Computed values

r2SCAN + T-matrix and Boltzmann transport run on InN, point defect Ge_In, N_defect = 1e20 cm^-3, charge state +1, free-carrier scattering omitted (remark: this method missed its lab check on dopants that give free carriers) finished: average phonon-defect relaxation rate 1/τ at 0.5 THz, mass mismatch only = 0.0027 ns⁻¹, average phonon-defect relaxation rate 1/τ at 1 THz, mass mismatch only = 0.043 ns⁻¹, average phonon-defect relaxation rate 1/τ at 1.5 THz, mass mismatch only = 0.22 ns⁻¹, average phonon-defect relaxation rate 1/τ at 2 THz, mass mismatch only = 0.75 ns⁻¹, average phonon-defect relaxation rate 1/τ at 3 THz, mass mismatch only = 8.3 ns⁻¹, average phonon-defect relaxation rate 1/τ at 4 THz, mass mismatch only = 19 ns⁻¹
ωB97M-V/SMD//B3LYP-D4 run on the aqueous cleavage of the Si-O bond of Si(OSiH3)F2-OSiH3 (a cluster model of SiO2) by HF, 1 further explicit water, etchant at 1 mol/L, associative path (remark: this method missed its lab check) finished: electronic energy of the reactant complex relative to the isolated reactants = -25.8 kJ/mol, relative electronic energy of TS1 (Si–F formation and H transfer, separated reactants set to zero) = -9.8 kJ/mol, first-intermediate (adduct) electronic energy relative to the free reactants = -14.8 kJ/mol, electronic energy of the hydrogen-transfer transition state (TS2) referenced to the infinitely separated reactants = -7.0 kJ/mol, ΔE_elec of INT2 (adduct) vs. separated reactants = -25.7 kJ/mol, electronic energy of the silicon–oxygen bond cleavage transition state (TS3) referenced to the infinitely separated reactants = -19.3 kJ/mol
TASK run on H interstitial at Si3N4/polar GaN interfaces, in the amorphous Si3N4 layer adjoining the N face of GaN, (000-1), 1.8 Å away from interface 2, the +1 charge state binding to 1 N, the -1 state to 1 Si (remark: one site in one model; one charge is only metastable; the H stays a proton, with its electrons on the stack's own atoms; the same calculation in HSE06 missed its lab check) finished: +1/0 trap level above the GaN valence band edge = 3.58 eV
ωB97M-V//ωB97X-D3(BJ) run on gas-phase dissociative ionization e⁻ + Nb(OEt)2 → Nb(OEt)⁺ + OEt + 2 e⁻ (remark: not checked against measurements; a structure keeps a stray imaginary mode) finished: thermochemical reaction threshold ΔE(0 K) = 11.06 eV
harmonic transition-state theory on optB88-vdW//rev-vdW-DF2 run on the reaction cyclo[C(C(CH2)(CH3))CHCHC(CH3)CHCH]* + O* → cyclo[C(C(CH)(CH3))CHCHC(CH3)CHCH]* + OH* on Ru(0001) (remark: the same calculation in rev-vdW-DF2 missed its lab check on barriers) finished: log10 of the forward reaction rate per site in s⁻¹ at unit coverages and 200 °C = -2.8, log10 of the forward reaction rate per site in s⁻¹ at unit coverages and 300 °C = 0.0, log10 of the forward reaction rate per site in s⁻¹ at unit coverages and 400 °C = 2.0, base-10 logarithm of the per-site reverse rate constant in s⁻¹ at 300 °C and unit coverages = 4.0
DFT-PBEsol run on wurtzite BeO, point defect Mg_Be, q = -2 finished: Mg-O bond length (2 nearest O atoms) = 1.84 angstrom, longitudinal force constant ΦL(Mg–O) for the 2 O atoms nearest to Mg = 13.7 eV/Å², Mg–O distance (3rd nearest O atom) = 1.88 angstrom, Mg–O stretching force constant for the 3rd nearest O atom = 10.4 eV/Å², separation between magnesium and its 4th closest neighboring oxygen atom = 1.91 angstrom, Mg–O stretching force constant for the 4th nearest O atom = 8.6 eV/Å²
B2GP-PLYP-D3(BJ)//ωB97X-D3(BJ) run on gaseous GaMe2(nBu), name: butyldimethylgallium (remark: not checked against measurements; the ion is at best metastable) finished: adiabatic electron affinity = -0.12 eV, VDE of the anion = 0.65 eV
PBEsol ΔSCF on r2SCAN+rVV10 geometries run on (0001)-oriented β-Si3N4 with surface concentrations of 6.0 × 10¹⁴ NH2/cm² and 6.0 × 10¹⁴ NH/cm², surface N atom (bonded to 2 H and Si, and to Zr of the adsorbate; 0.2 Å above the adsorbate-free surface's top heavy atom) beside the adsorbed product of the step N-H* + Zr(NMe2)4 → N-Zr(NMe2)3* + HNMe2, 0.67 nm⁻² coverage (remark: its lab check passed, but had no case like this; the product may have lower forms) finished: N 1s core-level binding energy (CLBE, from the surface's pre-adsorption vacuum level, aligned to one measured peak) = 402.51 eV, N 1s binding energy shift relative to the substrate peak = 1.96 eV
hybrid DFT (HSE06) run on cubic diamond (C), C_i–C_i, lowest-energy configuration for each charge state finished: (+1/0) charge transition level above the VBM at -1.5% hydrostatic volume change = 0.172 eV, (+1/0) charge transition level above the VBM at +1.5% hydrostatic volume change = 0.145 eV, (+1/0) charge transition level above the VBM at -1% strain under uniaxial stress along [110], most favorable defect orientation = 0.131 eV, (+1/0) charge transition level above the VBM at +1% strain under uniaxial stress along [110], most favorable defect orientation = 0.314 eV
DFT-PBEsol run on polar orthorhombic (Pca21) ZrO2 with Sb on 18.8% of the cation sites and compensating vacancies on 4.69% of the O sites, zero external stress, single Zr26Sb6O61 SQS cell, lowest-lying free (unconstrained) switching path found, 32-f.u. cell (remark: not checked against measurements) finished: energy barrier for polarization reversal = 67.4 meV per formula unit
r2SCAN+rVV10//rev-vdW-DF2 run on BH2 adsorbed on Mo(110) already carrying 5.3 Cl adatoms per square nanometre, slab cell with a surface area of 1.12 nm² (remark: the same calculation in rev-vdW-DF2 missed its lab check on clean surfaces; the layer rearranges into a higher form than its reference, and a lower one may exist) finished: formation energy referenced to gas-phase BH3 and H2 = -2.22 eV, E_ads − E_ads(clean surface), positive if weaker = 0.43 eV
TASK run on •Si≡Si_3 centre near the interface of Si(001)/SiO2/Hf0.5Zr0.5O2, 0.6 Å below the upper SiO2/Si(001) interface (interface 1), in the Si (remark: one site in one model; the same calculation in HSE06 failed its lab check) finished: defect level (0/-1) above EV of silicon = 0.51 eV
hybrid DFT (HSE06) run on substitutional Sb on the Ge site in a freestanding puckered GeSe monolayer (remark: one charge is never the lowest in HSE06 (negative U); such values missed their lab check) finished: trap level Et − Ev (1+/0) = 1.08 eV, trap depth Ec − Et (1+/0) = 0.82 eV, absolute (+1/0) transition level (vacuum level = 0) = -4.03 eV, trap level Et − Ev (0/1-) = 1.00 eV, trap depth Ec − Et (0/1-) = 0.91 eV, absolute (0/-1) transition level (vacuum level = 0) = -4.12 eV
DFT (LDA) run on anatase cell of 8 TiO2 units with 1 Ga and 1 P occupying Ti positions, space group P1, fully optimized lattice, most stable atomic arrangement found, axes referred to ideal anatase with a ≤ b (remark: the same calculation in PBEsol on the r2SCAN+rVV10 structure missed its lab check) finished: ε∞ along a = 6.07, high-frequency relative permittivity ε∞ in the b direction = 5.63, high-frequency dielectric constant along c = 4.87
PBE0-D3(BJ)//ωB97X-D3(BJ) run on the gas-phase dissociative ionization e⁻ + Ni(C2Me2)(CO)3 → Ni(CO)3⁺ + MeC≡CMe + 2 e⁻, C2Me2: 2-butyne (remark: not checked against measurements; the double hybrid and the other functionals disagree) finished: thermochemical reaction threshold ΔE(0 K) = 8.43 eV
ωB97M-V//ωB97X-D3(BJ) run on silylation channel of the gas-phase GaF3 + SiH4 reaction leading to Ga(SiH3)F2 + HF finished: quantum tunnelling correction factor at 100 °C from the Eckart model for the highest transition state = 2.9, quantum tunnelling correction factor at 200 °C from the Eckart model for the highest transition state = 1.9, quantum tunnelling correction factor at 300 °C from the Eckart model for the highest transition state = 1.5, quantum tunnelling correction factor at 400 °C from the Eckart model for the highest transition state = 1.3
ωB97M-V//r2SCAN+rVV10 run on β-ZrF4(100), reaction Zr* + 4 F* + 3 HI(g) → Zr vacancy + ZrFI3(g) + 3 HF(g) at a top Zr atom (originally bonded to 6 F), 1.54 nm² cell (remark: r2SCAN+rVV10 missed its lab check on which materials etch) finished: energy change of the overall reaction per etched atom = 4.55 eV
transition-state theory with Eckart tunneling on ωB97M-V//ωB97X-D3(BJ) run on gas-phase abstraction Ru(CH2CHCHCH2)(PhEt) + Cl → Ru(cyclo[C(CH2CH2)CHCHCHCHCH])(CH2CHCHCH2) + HCl, PhEt: ethylbenzene (remark: not checked against measurements; the pair may be trapped as a complex) finished: log₁₀ reaction probability per collision (100 °C, high-pressure limit) = -1.7, log₁₀ reaction probability per collision (200 °C, high-pressure limit) = -2.0, log₁₀ reaction probability per collision (300 °C, high-pressure limit) = -2.2, log₁₀ reaction probability per collision (400 °C, high-pressure limit) = -2.3
dielectric-dependent range-separated hybrid r2SCAN run on an adatom of Al on free-standing monolayer h-BN (remark: such values missed their lab check) finished: trap level Et − Ev (1+/0) = 3.65 eV, absolute (+1/0) transition level (vacuum level = 0) = -4.20 eV, trap level Et − Ev (0/1-) = 6.75 eV, absolute (0/-1) transition level (vacuum level = 0) = -1.10 eV
rev-vdW-DF2 run on SiH3(ads) on Rh(211) (remark: a bond is so stretched that an adsorbate may be little more than its pieces; some starts fell apart, so it may be short-lived) finished: Bader charge on the adsorbate (net) = 0.66 e, work function change upon adsorption at one adsorbate per 1.07 nm² = -0.09 eV, largest harmonic frequency of the adsorbed species = 2146 cm^-1
r2SCAN ΔSCF on r2SCAN+rVV10 geometries run on Si0.5Ge0.5(100) with all dimers as OH–Si–Ge–H, alternating in orientation along the row, C atom (in C5H8O2; bonded to H and 2 C) of reacted acetylacetone (enol) (inserted into a surface Ge-Si bond), 0.82 nm⁻² coverage (remark: not checked against measurements; one random arrangement of the alloy; other products may be lower) finished: shift in carbon 1s binding energy from that of carbon bonded to hydrogen and 2 carbon atoms in acetylacetone vapour = -1.61 eV, initial-state part of the C 1s shift (relative to C bonded to H and 2 C in gaseous Hacac) = 0.12 eV, final-state (screening) part of the C 1s shift (relative to C bonded to H and 2 C in gaseous Hacac) = -1.73 eV
DD-PBE0 + transition-state theory with r2SCAN prefactors run on V_O in a-Ga-Zn-O (Ga:Zn = 1:5), independent structural model 6 with 150 atoms (remark: a learned potential made the glass; not checked against measurements; corrected for the glass's own relaxation) finished: base-10 logarithm of the defect diffusivity in cm²/s at 100 °C, Fermi energy at the conduction band edge, with trapping at charge 0 = -28.4, base-10 logarithm of the defect diffusivity in cm²/s at 200 °C, Fermi energy at the conduction band edge, with trapping at charge 0 = -22.4, base-10 logarithm of the defect diffusivity in cm²/s at 300 °C, Fermi energy at the conduction band edge, with trapping at charge 0 = -18.5, base-10 logarithm of the defect diffusivity in cm²/s at 400 °C, Fermi energy at the conduction band edge, with trapping at charge 0 = -15.7
LAK on r2SCAN geometries run on amorphous In-Ga-Zn oxide (In:Ga:Zn = 1:3:2), Ga atom (bonded to 5 O; to 4 O without the defect; 3.31 Å from the defect) at an O vacancy (charge +2; the missing O was bonded to 1 In, 1 Ga and 1 Zn; nearest metals Zn at 2.4 Å, In at 2.5 Å, Ga at 2.8 Å, Zn at 3.1 Å and Zn at 3.3 Å) (remark: such values missed their lab check; a learned potential made the glass) finished: ⁷¹Ga C_Q = 19.0 MHz
hybrid DFT (HSE06) run on α-quartz SiO2 [P3_221], point defect Ir_Si, charge 0, spin 3/2, about C1 symmetry, nucleus: Si with 4 O at 1.61 to 1.62 Å, 3.18 Å from the atom with the most spin (remark: the isotropic part lacks core polarization) finished: smallest-magnitude principal value of the ²⁹Si hyperfine tensor = -1.87 MHz, median-magnitude eigenvalue of A(²⁹Si) = -2.26 MHz, largest-magnitude principal value of the ²⁹Si hyperfine tensor = -4.37 MHz